DFT results

rhombohedral InGaZnO4 (indium gallium zinc oxide) (space group R3m, rhombohedral), uniaxial strain ∥ [0001]: -3% by LDA -> volume per atom 11.2 Å³/atom
cubic InSe4Ta4Te4 (space group F-43m, cubic) by PBEsol -> volume per atom 25.5 Å³/atom
tetragonal BO4V (space group I-4, tetragonal), under 4 GPa by r2SCAN -> volume per atom 11.8 Å³/atom
trigonal S3SeTi2 (space group P3m1, trigonal) by PBE+D3(BJ) -> volume per atom 18.7 Å³/atom